{"compound": "Rh(100) slab, initially bare, with F surface coverage of 20.9 atoms per square nanometre", "system": "reaction 1/2 F2(g) → F(surface), 1.15 nm² surface cell", "method": "r²SCAN+rVV10", "remark": "this method missed its lab check; a rebuilt layer, which a real surface needn't reach; its electronic state is in doubt; r2SCAN+rVV10's magnetism here may be an artefact", "average ΔE of reaction over the coverage range from zero to the present coverage [eV]": -2.55, "interval-averaged reaction energy (coverage from 13.9/nm² to the current coverage) [eV]": -2.07}
{"compound": "interstitial C near the interface of SiO2 on the polar faces of 4H-SiC", "system": "2.1 Å into the amorphous SiO2 from interface 1, the Si face, (0001), of 4H-SiC against SiO2, bonded to 1 O at charge +2, bonded to 1 H + 1 O + 1 Si at charge -1", "method": "TASK", "remark": "one site in one model; a metastable level in HSE06; its rebonding leaves an atom further out short of a bond; the defect moves or rebonds away from this site; its depth differs with its charge; the same calculation in HSE06 missed its lab check", "+2/+1 trap level above the valence band edge of 4H-SiC [eV]": 1.35}
{"compound": "adsorbate-free Ti(0001) surface", "system": "ordered monolayer of the thiol C12H26S (R-SH → RS* + ½ H2, R = dodecyl), 4.49 molecules/nm², 1 per cell", "method": "optB88-vdW on rev-vdW-DF2 geometries", "remark": "this kind of calculation missed its lab check; r2SCAN+rVV10's magnetism here may be an artefact; such changes were mostly too negative; noisy by about 0.05 eV; without spin, though the layer may be magnetic", "overlayer-induced change in work function ΔW [eV]": -1.91}
{"compound": "MoP", "space_group": "P-6m2", "system": "Sc diffusion by exchange with a vacancy, Mo-site substitutional–vacancy pair, vacancy also on the Mo site", "method": "optB86b-vdW on r²SCAN geometries", "remark": "not checked against measurements; a structure wasn't relaxed in its final electronic state", "solute–vacancy binding energy (positive = attractive) [eV]": 0.08}
{"compound": "gas-phase ligand-exchange reaction Al(CH3)2Cl + SiH(CH3)3 → AlH(CH3)2 + SiCl(CH3)3", "method": "transition-state theory with Eckart tunneling on PW6B95-D3(BJ)//ωB97X-D3(BJ)", "remark": "not checked against measurements", "log₁₀ of the rate coefficient in cm³ molecule⁻¹ s⁻¹ at 100 °C in the high-pressure limit": -24.2, "log₁₀ of the rate coefficient in cm³ molecule⁻¹ s⁻¹ at 200 °C in the high-pressure limit": -22.4, "log₁₀ of the rate coefficient in cm³ molecule⁻¹ s⁻¹ at 300 °C in the high-pressure limit": -21.1, "log₁₀ of the rate coefficient in cm³ molecule⁻¹ s⁻¹ at 400 °C in the high-pressure limit": -20.2}
{"compound": "bilayer of GaSe-type Ga2SeTe (Te-Ga-Ga-Se from the bottom) on GaSe-type Ga2SeTe (Se-Ga-Ga-Te from the bottom) sliding from AbbA BaaB to AbbA CbbC stacking", "system": "atomic planes listed from the bottom, A/B/C for anions and a/b/c for cations", "method": "r²SCAN+rVV10", "remark": "not checked against measurements", "lattice constant a (taken from the isolated layer and kept fixed) [Å]": 3.914, "magnitude of the electrostatic potential step across a lone GaSe-type Ga2SeTe layer on this lattice [V]": 0.357, "interlayer binding energy (in AbbA BaaB stacking) [meV/Å²]": 15.44, "sliding barrier height leaving AbbA BaaB stacking [meV per unit cell]": 20.41, "sliding barrier per area (out of AbbA BaaB stacking) [meV/Å²]": 1.538, "interlayer slip barrier out of AbbA CbbC stacking [meV per unit cell]": 10.32}
{"compound": "wurtzite-type Al0.75Sc0.25N doped with silicon on 2.08% of the cation sites and carbon on 2.08% of the anion sites", "system": "zero external stress, single Al35Sc12SiCN47 SQS cell, concerted ferroelectric switching via layered hexagonal geometry", "method": "DFT (r2SCAN)", "remark": "not checked against measurements", "ΔEsw (switching barrier) [meV per formula unit]": 140.8, "energy of the polarization-reversed state with respect to the starting state, for a fixed dopant arrangement [meV per formula unit]": 19.3, "spontaneous polarization Ps (half the switched charge along c) [μC cm⁻²]": 118.0}
{"compound": "Ru(OH)F4 + H2O → Ru(OH)2F3 + HF (gas-phase protonolysis)", "method": "PW6B95-D3(BJ)//ωB97X-D3(BJ)", "remark": "the same calculation in ωB97M-V missed its lab check on activation energies; spin-contaminated", "activation enthalpy at 298 K relative to the separated reactants on the doublet surface [kJ mol⁻¹]": 0.6}
{"compound": "zb Zn0.67Mg0.33O with 4.17% anion substitution by Se", "system": "unstressed, disorder represented by a single Zn32Mg16O46Se2 quasirandom cell", "method": "DFT (LDA)", "remark": "not checked against measurements", "a-axis lattice constant [Å]": 4.538}
{"compound": "a-GaZnO (Ga:Zn = 5:1)", "system": "O atom (bonded to 2 Ga and 1 Zn; 2.94 Å from the defect) at an O vacancy (charge +2; the missing O was bonded to 2 Ga and 1 Zn; nearest metals Ga at 2.1 Å, Ga at 2.5 Å, Zn at 2.6 Å, Ga at 2.9 Å and Ga at 3.3 Å)", "method": "DFT (r2SCAN)", "remark": "not checked against measurements; a learned potential made the glass; includes a lasting rearrangement of the glass; without the cell's charged background, about 0.2 eV higher per unit of positive charge; with the core hole its sign may differ", "initial-state chemical shift of the O 1s binding energy from its mean in the defect-free film [eV]": 0.14, "initial-state ΔBE(O 1s) vs. the same atom without the defect [eV]": 0.28}
{"compound": "wet-etch reaction in which aqueous HF2⁻ breaks the Si-Si bond of silicon modeled as a SiH2(SiH3)-SiH3 cluster", "system": "with 6 extra explicit water molecules and 1 M etchant, via an associative route", "method": "LC-ωPBE-D3(BJ)/SMD//B3LYP-D4", "remark": "this method missed its lab check; the change with temperature is unreliable; rough, as its top isn't a saddle", "common logarithm of the transition-state theory (TST) rate per bond per second in 1 molar etchant at 80 °C": -7.4}
{"compound": "dissociative electron attachment to gas-phase WCl3Br2 yielding WCl3Br⁻ + Br", "method": "CCSD(T)//ωB97X-D3(BJ)", "remark": "not checked against measurements; some of this molecule's thresholds have a large triples correction", "0 K thermochemical limit for the reaction [eV]": -0.22}
{"compound": "hydroxyl-terminated α-Al2O3(0001), 15.3 bridging OH per nm²", "system": "reaction O-H* + O-SiH(NMe2)2* → (O)2SiH(NMe2)* + HNMe2 (later ligand exchange; following O-H* + SiH(NMe2)3 → O-SiH(NMe2)2* + HNMe2; the grafted Si is bonded to one O of the surface), 1.37 nm² surface cell", "method": "r²SCAN+rVV10", "remark": "other bonds change too", "Si-O internuclear distance across the new bond in the optimized product structure [Å]": 1.65}
{"compound": "β-Si3N4(10-10) slab, initially unpassivated, carrying adsorbed hydrogen at an areal density of 3.0 atoms/nm²", "system": "1.32 nm² surface cell", "method": "r²SCAN+rVV10", "remark": "a rebuilt layer, which a real surface needn't reach", "⟨q_Bader⟩, added H, CN_N = 1 [e]": 0.45, "average H-N distance for added H with 1 bonded N neighbors [Å]": 1.020}
{"compound": "gaseous SiH2IOCH(CH2N(CH3)2)(CH3)", "method": "ωB97X-D3(BJ)", "dipole moment [D]": 8.46}
{"compound": "initially bare amorphous HfO2, then modified (O replaced by 2 Cl: 7.5 per nm²)", "system": "recoil ejection of HfCl4 from the surface, kick along the outward normal to the group HfCl4 as a whole with ligands that it shared with its neighbours, which has 2 Hf-Cl and 1 Cl-Hf bonds to the surface and whose Hf lies 1.39 Å below the highest atom, 1.19 nm² cell at 0 K", "method": "PBEsol on r²SCAN geometries", "remark": "not checked against measurements; a learned potential made the glass", "ΔE for removal of neutral HfCl4 to infinity (all atoms frozen) [eV]": 3.77}
{"compound": "clean TiN(100) slab", "system": "Al atom (in C4H10AlO; bonded to O and C, and to 2 N and 2 Ti of the surface) of the adsorbed product of the step AlMe2(OiPr) → AlMe(OiPr)* + Me*, at a coverage of 0.86/nm²", "method": "r²SCAN ΔSCF on r²SCAN+rVV10 geometries", "remark": "not checked against measurements; the program warned about the relaxation's electronic state; the product may have lower forms", "core-level Al 2p3/2 binding-energy shift (relative to Al bonded to O and 2 C in gaseous AlMe2(OiPr), after adding the adsorbate-free surface's work function) [eV]": -2.57, "initial-state part of the Al 2p3/2 shift (relative to Al bonded to O and 2 C in gaseous AlMe2(OiPr), after adding the adsorbate-free surface's work function) [eV]": 0.07, "final-state (screening) part of the Al 2p3/2 shift (relative to Al bonded to O and 2 C in gaseous AlMe2(OiPr), after adding the adsorbate-free surface's work function) [eV]": -2.64}
{"compound": "α-cristobalite SiO2(101) slab with single (Q3) silanols at a coverage of 4.9 nm⁻²", "system": "surface O atom (bonded to H and Si, and to Zn of the adsorbate; 0.1 Å above the adsorbate-free surface's top heavy atom) beside the adsorbed product of the step O-ZnCl* + H → O-Zn* + HCl (earlier: ZnCl2 binds at O-H and loses Cl as HCl), at a coverage of 0.61/nm²", "method": "r²SCAN ΔSCF on r²SCAN+rVV10 geometries", "remark": "its lab check passed, but had no case like this; the product may have lower forms", "EB(O 1s) (adsorbate-free surface E_vac = 0, calibrated to one experimental line) [eV]": 539.49, "O 1s core-level shift with respect to the substrate line [eV]": 1.52, "initial-state O 1s chemical shift referenced to the substrate signal [eV]": 1.30, "O 1s core-level shift from the substrate line (final-state part only) [eV]": 0.22}
{"compound": "Mo(110), with half a layer of O in threefold hollows (2×1)", "system": "band of the symmetric Si-C stretch of CH3 bonded to Si (one mode per cell) at the reacting site after the step SiMe3(NMe2) → SiMe3* + NMe2*, 1.1 nm² cell", "method": "rev-vdW-DF2", "remark": "the product may have lower forms", "bond length averaged over the stretching bonds [Å]": 1.872}
{"compound": "c-BN", "system": "N vacancy, total magnetic moment 1 μB for q = +2 and 0 μB for q = +1", "method": "HISS", "remark": "such values missed their lab check", "PL FWHM (0 K, electron capture, initial charge +2) [eV]": 0.73}
{"compound": "InP", "system": "In vacancy adjacent to N incorporated on the P sublattice, charge -2, spin 1/2, about Cs symmetry, nucleus: P with 4 In at 2.56 to 2.58 Å, 4.04 Å from the atom with the most spin", "method": "DD-PBE0 on HSE06 geometries", "N↑ − N↓ in the atom's Voronoi cell [electrons]": 0.042}
{"compound": "reaction HCOOH* → HCO* + OH* on Ru(0001) precovered with 1.3 hfac per nm²", "system": "1.59 nm² cell, hfac: hexafluoroacetylacetonate", "method": "r²SCAN+rVV10//rev-vdW-DF2", "remark": "not checked against measurements; an adsorbed state may be short-lived", "reaction energy relative to isolated adsorbed species, without coadsorbate interactions [eV]": -0.44}
{"compound": "CoSi", "space_group": "P213", "system": "one B atom captured by the Si monovacancy, 7 Co and 6 Si around the boron atom", "method": "DFT (r2SCAN)", "smallest ħω of the three localized B modes in a rigid host lattice [meV]": 31, "intermediate ħω of the three localized B modes in a rigid host lattice [meV]": 31, "vibrational quantum hν of B in a rigid host (stiffest of three modes) [meV]": 47}
{"compound": "magnesium and germanium co-doped GaN, rocksalt phase, at 25% and 25% of the cation sites, respectively", "system": "unstressed, disorder represented by a single Ga24Mg12Ge12N48 quasirandom cell", "method": "DFT-PBEsol", "remark": "the same calculation in r2SCAN+rVV10 missed its lab check", "energy relative to the wurtzite phase [meV per formula unit]": 510.8}
{"compound": "a-GeS2", "system": "reaction Ge-S + NH3 → Ge-NH2 + H-S of one molecule with one Ge-S bond, for cleavage of one 2.15 Å bond selected for a low transition-state energy, where the attacked Ge has 3 S neighbors and the departing S has 2 Ge neighbors, with an Ge–S–Ge angle of 105°", "method": "rev-vdW-DF2 on r²SCAN+rVV10 geometries", "remark": "barely checked against measurements; a learned potential made the glass; probably about 0.2 eV too low, to judge by coupled cluster on molecules; the highest of 2 saddles", "relative TS energy ΔETS (w.r.t. the gas-phase reactant and guest-free glass) [eV]": -0.16, "transition-state energy above the molecule's lowest state beside the bond [eV]": 1.57}
{"compound": "a-InGaO (In:Ga = 1:2)", "system": "In atom (bonded to 5 O; 3.40 Å from the defect) at interstitial H (charge -1; as a hydroxyl; nearest metals Ga at 2.5 Å, Ga at 2.6 Å, In at 2.9 Å, In at 3.1 Å and Ga at 3.3 Å)", "method": "HSE06 on r²SCAN geometries", "remark": "such values missed their lab check, which had only other elements; a learned potential made the glass; it may ionize in a larger cell; metals trap two of the electrons, and in HSE06 such forms are almost never as stable as charge +1", "¹¹⁵In quadrupolar coupling constant C_Q [MHz]": -226}
{"compound": "non-crystalline In–Ga–Zn oxide with [In]:[Ga]:[Zn] = 2:3:1", "system": "Ga atom (bonded to 4 O; 3.80 Å from the defect) at an O vacancy (charge +2; the missing O was bonded to 4 In; nearest metals In at 2.0 Å, In at 2.3 Å, In at 2.3 Å, In at 2.4 Å and Ga at 3.8 Å)", "method": "DFT (r2SCAN)", "remark": "such values missed their lab check; a learned potential made the glass; includes a lasting rearrangement of the glass", "⁷¹Ga C_Q [MHz]": -10.5, "ηQ": 0.22}
{"compound": "monoclinic Ga2O3", "system": "Fe incorporated on the Ga sublattice adjacent to Cl incorporated on the O sublattice, charge +1, spin 5/2, on the O site with 3 Ga at a mean 1.91 Å and the Ga site with 6 O at a mean 2.00 Å, about C1 symmetry, nucleus: Ga with 4 O at 1.83 to 1.86 Å, 3.38 Å from the atom with the most spin", "method": "r²SCAN on HSE06 geometries", "remark": "the isotropic part lacks core polarization; in a test radical the isotropic part was over 25% off the all-electron value", "A_iso(⁶⁹Ga) [MHz]": 8.24, "b(⁶⁹Ga) (axial hf term, A∥ = a + 2b) [MHz]": 0.88}
{"compound": "non-crystalline In–Ga–Zn oxide with [In]:[Ga]:[Zn] = 5:1:6", "system": "O atom (neighbours Zn at 1.98 Å (which has 4 O), Zn at 1.98 Å (4 O), Zn at 2.07 Å (4 O), In at 2.17 Å (5 O); 2.45 Å from the defect) at an O vacancy holding one H (charge +1; as H on metal; the missing O was bonded to 2 In and 2 Zn; nearest metals In at 1.8 Å, In at 2.1 Å, Zn at 2.4 Å, Zn at 2.7 Å and Zn at 2.9 Å)", "method": "HSE06 ΔSCF on r²SCAN geometries", "remark": "not checked against measurements; a learned potential made the glass; includes a lasting rearrangement of the glass; without the cell's charged background, about 0.2 eV higher per unit of positive charge", "O 1s chemical shift in binding energy, referenced to the average of all O sites in the defect-free film [eV]": 0.78}
{"compound": "hydroxylated (-111) face of monoclinic-phase ZrO2 bearing 4.5 bridging OH groups per square nanometer", "system": "Si atom (bonded to 3 Cl and Si) of intact adsorbed Si2Cl6, at a coverage of 0.75/nm²", "method": "r²SCAN on r²SCAN+rVV10 geometries", "remark": "partly dissociated, with a bond stretched by over 18%; a bond of the surface opens", "initial-state Bader charge of Si (no core hole) [e]": 1.94, "Bader charge on Si in the core-hole state, including the charge of the hole [e]": 1.37, "Bader electron gain ΔN of the adsorbate in response to core ionization (overestimates the transferred charge)": 0.16}
{"compound": "SiO2 film on the Si(110) substrate", "system": "Si atom (bonded to 1 H at 1.60 Å, 1 O at 1.61 Å and 2 Si at 2.34 to 2.38 Å; bonded to the added H; 1.0 Å into the Si from the interface) at interstitial H (charge +1; 1.3 Å into the Si from the interface) in a stack", "method": "HSE06 ΔSCF", "remark": "atoms' shifts narrowly missed their lab check; one small model of the interface; the frozen core made Si's shifts 12% too large in test molecules", "Si 2p core-level shift relative to the mean binding energy inside defect-free Si [eV]": 2.21}
{"compound": "W", "space_group": "Im-3m", "system": "Al_W at the 1/2⟨111⟩ edge dislocation, 1/2⟨111⟩(110) slip system, dislocation line along ⟨112⟩, one defect every 7.7 Å along the dislocation", "method": "DFT-PBEsol", "distance of the lowest-energy site from the dislocation core centre [Å]": 0.7}